amorphous InGaZnO<sub>4</sub> with a low mass density of 5.24 g cm⁻³, O atom (bonded to 2 Ga and 1 Zn; 2.83 Å from the defect) at interstitial H (charge -1; as a hydroxyl; nearest metals Zn at 2.4 Å, Zn at 2.4 Å, Ga at 2.7 Å, In at 3.0 Å and Zn at 3.4 Å) / LAK on r2SCAN geometries (remark: such values missed their lab check; a learned potential made the glass; metals trap two of the electrons, and in HSE06 such forms are almost never as stable as charge +1; includes a lasting rearrangement of the glass) / ¹⁷O NMR quadrupolar coupling parameter C_Q 4.76 MHz